Computed values

MgRhZn(001) surface [I4/mmm], thickness t = 20.4 Å; HSE06 (remark: doubtful: it includes the strain energy of another functional's geometry); γ_surf 0.76 J/m^2
AuCu2(110) surface [I4/mmm], thickness t = 6.5 Å; HISS+SOC (remark: doubtful: it includes the strain energy of another functional's geometry); γ_surf 1.14 J/m^2
Mg2In7(10-10) surface [P-31m], thickness t = 10.3 Å; HSEsol (remark: doubtful: it includes the strain energy of another functional's geometry); γ_surf 0.61 J/m^2
La4YCu5(110) surface [P4/mmm], thickness t = 5.0 Å; HSEsol (remark: doubtful: it includes the strain energy of another functional's geometry); γ_surf 0.91 J/m^2
PbCdSnTe3(010) surface [Imm2], thickness t = 9.4 Å; BEEF-vdW (remark: doubtful: it includes the strain energy of another functional's geometry); γ_surf 0.26 J/m^2
TaPt2Se3Te3(010) surface [Cm], thickness t = 5.8 Å; PBEsol; γ_surf 0.61 J/m^2
Nb2WMo4(100) surface [Fmm2], thickness t = 7.9 Å; PBEsol; γ_surf 3.48 J/m^2
CaAs2 [P21/m], (010) surface, 3.8 Å film; SevenNet-0 (machine-learned potential); γ_surf 0.38 J/m^2
Au3In4Sb2(010) surface [Immm], thickness t = 4.7 Å; r2SCAN+SOC (remark: doubtful: it includes the strain energy of another functional's geometry); γ_surf 0.47 J/m^2
Hf3Pd2In3 [P-62m], (10-10) surface, 12.9 Å film; r2SCAN; γ_surf 1.74 J/m^2
Ti3NiS6(11-20) surface [R-3], thickness t = 8.6 Å; vdW-DF2 (remark: doubtful: it includes the strain energy of another functional's geometry); γ_surf 0.48 J/m^2
NaTl2CrCl6(10-10) surface [P-3m1], thickness t = 17.9 Å; PBEsol; γ_surf 0.08 J/m^2
ZrIn3(100) surface [I4/mmm], thickness t = 10.6 Å; WC (remark: doubtful: it includes the strain energy of another functional's geometry); γ_surf 1.30 J/m^2
Ta2MoGa(110) surface [P4/mmm], thickness t = 9.4 Å; LDA (VWN) (remark: doubtful: it includes the strain energy of another functional's geometry); γ_surf 2.28 J/m^2
ScZnIn2 [Cmcm], (001) surface, 9.9 Å film; mBEEF (remark: doubtful: it includes the strain energy of another functional's geometry); γ_surf 0.81 J/m^2
ZrAgAl(11-20) surface [P63/mmc], thickness t = 9.1 Å; PBEsol; γ_surf 1.65 J/m^2
Y2Sc2Ge2N(100) surface [I4/mmm], thickness t = 4.3 Å; r2SCAN; γ_surf 1.40 J/m^2
HfTa2N(100) surface [P4/nmm], thickness t = 4.9 Å; PET-OMAD-S (machine-learned potential); γ_surf 2.58 J/m^2
Ti2Bi(100) surface [I4/mmm], thickness t = 4.1 Å; BEEF-vdW (remark: doubtful: it includes the strain energy of another functional's geometry); γ_surf 1.21 J/m^2
Na3LuCl6(10-10) surface [R-3], thickness t = 8.1 Å; PET-OMAD-S (machine-learned potential); γ_surf 0.20 J/m^2
Rb2PtH6(110) surface [Fm-3m], thickness t = 11.9 Å; PET-MAD-S 1.6 (machine-learned potential); γ_surf 0.22 J/m^2
pyrite-type PdSe2(010) surface, thickness t = 6.0 Å; vdW-DF-cx (remark: doubtful: it includes the strain energy of another functional's geometry); γ_surf 0.46 J/m^2
ZrAg2In(110) surface [Fm-3m], thickness t = 4.7 Å; r2SCAN; γ_surf 1.10 J/m^2
β-NaN3(10-10) surface, thickness t = 6.3 Å; rev-vdW-DF2 (remark: doubtful: it includes the strain energy of another functional's geometry); γ_surf 0.45 J/m^2